DFT results

Zr₅HfC₃N₃ [No. 156]
functional: PBEsol
remark: without LO-TO splitting
ω_max(Γ): 678 cm^-1